Simulation summary

LaCl3 (10-10), reaction La* + 3 Cl* + 3 H(Me2amd)(g) → La vacancy + La(Me2amd)3(g) + 3 HCl(g) (Me2amd = N,N'-dimethylacetamidinate) at a top La atom (originally bonded to 8 Cl), 1.96 nm² supercell; HSE06-D3(BJ)//r2SCAN+rVV10 (remark: r2SCAN+rVV10 missed its lab check on which materials etch); overall reaction energy per atom removed: 6.67 eV
ZnCl2 (bulk) (space group Pna21), etch reaction ZnCl2(s) + 2 HI(g) → ZnI2(g) + 2 HCl(g); r2SCAN+rVV10; overall reaction energy per atom removed: 1.09 eV
CaF2 (bulk) (space group Fm-3m), etch reaction CaF2(s) + H(Me2amd)(g) → CaF(Me2amd)(g) + HF(g) (Me2amd = N,N'-dimethylacetamidinate); HSE06-D3(BJ)//r2SCAN+rVV10 (remark: only r2SCAN+rVV10 has a lab check's verdict); overall reaction energy per atom removed: 4.75 eV
NiCl2(10-14) with an extra NiCl2 formula unit, reaction Ni* + 2 Cl* + 2 NMe3(g) → NiCl2(NMe3)2(g) at the added Ni atom (originally bonded to 4 Cl), 1.44 nm² supercell; rev-vdW-DF2//r2SCAN+rVV10 (remark: not checked against measurements); overall reaction energy per atom removed: -1.10 eV
CuCl2 (001), reaction Cu* + 2 Cl* + 2 CH3SH(g) → Cu vacancy + Cu(SCH3)2(g) + 2 HCl(g) at a top Cu atom (originally bonded to 4 Cl), 1.67 nm² supercell; HSE06-D3(BJ)//r2SCAN+rVV10 (remark: r2SCAN+rVV10 missed its lab check on which materials etch; a lower magnetic state may exist; its electronic state is in doubt); overall reaction energy per atom removed: 3.83 eV
m-ZrO2(-111) fluorinated to 18.0 F per nm², reaction Zr* + 4 F* + DME(g) → Zr vacancy + ZrF4(DME)(g) (DME = 1,2-dimethoxyethane) at a top Zr atom (originally bonded to 6 F; already out on the surface, 6.4 Å from its lattice site), on a reconstructed surface, cell area 1.33 nm²; rev-vdW-DF2//r2SCAN+rVV10 (remark: not checked against measurements; the surface has many rebuilt forms, and lower ones may exist; the surface is metastable, as it has a lower form); overall reaction energy per atom removed: 0.83 eV
GaF3(01-12) surface at a six-coordinate site, reaction Ga* + 3 F* + 3 Hhfac(g) → Ga vacancy + Ga(hfac)3(g) + 3 HF(g) at a top Ga atom (originally bonded to 6 F), 2.01 nm² supercell; rev-vdW-DF2//r2SCAN+rVV10 (remark: r2SCAN+rVV10 missed its lab check on which materials etch); overall reaction energy per atom removed: 2.43 eV
alpha-AlF3 (01-12), 6-fold coordinated site, reaction Al* + 3 F* + 2 NMe3(g) → Al vacancy + AlF3(NMe3)2(g) at a top Al atom (originally bonded to 6 F), 1.92 nm² supercell; ωB97M-V//r2SCAN+rVV10 (remark: not checked against measurements); overall reaction energy per atom removed: 2.41 eV
MgF2(110), reaction Mg* + 2 F* + 2 Si(CH3)3(OCH3)(g) → Mg vacancy + Mg(OCH3)2(g) + 2 SiF(CH3)3(g) at a top Mg atom (originally bonded to 5 F), 1.58 nm² cell; r2SCAN+rVV10 (remark: this method missed its lab check on which materials etch); overall reaction energy per atom removed: 6.46 eV
MgO (bulk) (space group Fm-3m), etch reaction MgO(s) + 2 HCl(g) + en(g) → MgCl2(en)(g) + H2O(g) (en = ethylenediamine); rev-vdW-DF2//r2SCAN+rVV10 (remark: only r2SCAN+rVV10 has a lab check's verdict); overall reaction energy per atom removed: -0.81 eV
CuCl(110), reaction Cu* + Cl* + CO(g) → Cu vacancy + CuCl(CO)(g) at a top Cu atom (originally bonded to 3 Cl), 1.60 nm² cell; HSE06-D3(BJ)//r2SCAN+rVV10 (remark: not checked against measurements; the whole slab distorted, so it may not be the real surface); overall reaction energy per atom removed: 1.09 eV
SnF4 (001), reaction Sn* + 4 F* + 3 HNMe2(g) → Sn vacancy + SnF(NMe2)3(g) + 3 HF(g) at a top Sn atom (originally bonded to 6 F), 1.65 nm² supercell; r2SCAN+rVV10 (remark: this method missed its lab check on which materials etch); overall reaction energy per atom removed: 6.14 eV
ScF3(100) surface at a six-coordinate site, reaction Sc* + 3 F* + HCOOH(g) → Sc vacancy + ScF2(HCOO)(g) + HF(g) at a top Sc atom (originally bonded to 6 F), 1.62 nm² supercell; rev-vdW-DF2//r2SCAN+rVV10 (remark: r2SCAN+rVV10 missed its lab check on which materials etch; includes a rearrangement of the surface; the vacancy's form may be peculiar to r2SCAN+rVV10); overall reaction energy per atom removed: 4.03 eV
bulk FeF3 (space group R-3c), etch reaction FeF3(s) + 3 CH4(g) → Fe(CH3)3(g) + 3 HF(g); rev-vdW-DF2//r2SCAN+rVV10 (remark: only r2SCAN+rVV10 has a lab check's verdict); overall reaction energy per atom removed: 6.34 eV
CuBr(110), reaction Cu* + Br* + pyridine(g) → Cu vacancy + CuBr(py)(g) (py = pyridine) at a top Cu atom (originally bonded to 3 Br), 1.78 nm² cell; ωB97M-V//r2SCAN+rVV10 (remark: not checked against measurements; the whole slab distorted, so it may not be the real surface); overall reaction energy per atom removed: 1.03 eV
β-ZrF4(100) plus one ZrF4 formula unit, reaction Zr* + 4 F* + 3 SiI4(g) → ZrFI3(g) + 3 SiFI3(g) at the added Zr atom (originally bonded to 6 F), 1.54 nm² supercell; RPBE//r2SCAN+rVV10 (remark: r2SCAN+rVV10 missed its lab check on which materials etch); overall reaction energy per atom removed: -0.59 eV